Compound & Space group & measured & Functional & Remark & Heat of formation [eV per atom] \\
\hline
Mg2ZnO3 & C2/m & - & HSE & - & -2.3 \\
TiNb2Mn3 & P4/mmm & - & GGA-PBEsol & - & -0.2 \\
InGaAs2O8 & C2 & - & r²SCAN & - & -1.6 \\
Sn2Si & Imma & - & r2SCAN-L & doubtful: it includes the strain energy of another functional's geometry & 0.1 \\
K2TlAsCl6 & R3 & - & r²SCAN & - & -1.4 \\
Al3CoMg2 & P6_3/mmc & - & r2SCAN+rVV10 & - & -0.2 \\
AlB2-type scandium diboride & - & formation enthalpy -307 kJ/mol (AlB2 type, solution calorimetry) & LDA & - & -0.9 \\
ordered Cs1.5Na1.5As & R-3m & - & SevenNet-l3i5 (machine-learned potential) & - & -0.3 \\
Sc6YBiO12 & R-3 & - & r²SCAN & - & -3.4 \\
ordered InSe0.25S0.75 & Pm & - & SevenNet-0+D3(BJ) (machine-learned potential) & - & -0.6 \\
ordered Si0.625Ge0.375 & P1 & - & optB88-vdW & - & 0.2 \\
TiZrInGa & P4mm & - & TPSS & - & -0.4 \\
As4Se3 & R-3m & - & rev-vdW-DF2 & - & -0.1 \\
Ti4VPd3 & P4/mmm & - & PET-MAD-S 1.6 (machine-learned potential) & - & -0.4 \\
Sc4FeRu3In4 & Imm2 & - & GGA-PBEsol & - & -0.4 \\
Rh2CuYC & P4/mmm & - & MS1 & - & -0.2 \\